Calculated properties

compound & system & functional & remark & surface energy per unit area (mean of both faces) [J/m^2] & energy referenced to the bulk hexagonal wurtzite (P63mc) crystal [meV per cation] & energy of the crystal that it was cut from relative to the bulk wurtzite (P63mc) phase [meV per cation] & magnitude of the vacuum-level offset between the two faces [eV] \\
\hline
free-standing (100) film of 3 cation layers cut from body-centred tetragonal (P42/mnm) ZnO & Miller indices referred to a 5.5 × 5.5 × 3.3 Å cell, clean surface & LDA on r²SCAN+rVV10 geometries & not checked against measurements & 0.76 & 357.2 & 73.0 & 0.00 \\